Calculated properties

an isolated pair of neutral Ta and Pb atoms, lowest electronic state found, spin-unrestricted by scalar-relativistic r2SCAN → expectation value of S² (0.45 Å apart) 0.75, expectation value of S² (0.5 Å apart) 0.75, expectation value of S² (0.6 Å apart) 0.76, expectation value of S² (0.7 Å apart) 0.75, expectation value of S² (0.8 Å apart) 0.75, expectation value of S² (0.9 Å apart) 0.75